## B1 magnesium monoxide, Pt substitutional on Mg, charge +1, spin 1/2, about D4h symmetry, nucleus: Mg with 6 O at 2.07 to 2.15 Å, 3.01 Å from the atom with the most spin, mean of 8 alike
HSE06 results
remark: the isotropic part lacks core polarization
²⁵Mg isotropic hyperfine coupling constant: 0.65 MHz
b(²⁵Mg) = (A∥ − a)/2: -0.12 MHz